Simulation summary

clean Cu(111) vs. amorphous SiO2 with 4.1 OH/nm², initial uptake of HfI4 after the inhibitor (dimethylamino)trimethylsilane (100 Pa; a layer with a one-molecule gap in each cell wherever it stays), gas-phase precursor at a pressure of 10 Pa by transition-state theory on rev-vdW-DF2//r2SCAN+rVV10 (no better than guessing on published processes) (remark: this method missed its lab check on sticking probabilities; first steps on ideal surfaces, not a film's selectivity; one patch of a glass that a learned potential made; the reference surface relaxed to a lower form; the slab has a lower form; this approach missed its lab check on selectivity; uptake on Cu(111) may be too high; uptake on SiO2 may be too high) => log10 of the uptake rate on Cu(111) over that on SiO2 (150 °C) 6.2, log10 of the uptake rate on Cu(111) over that on SiO2 (250 °C) 6.0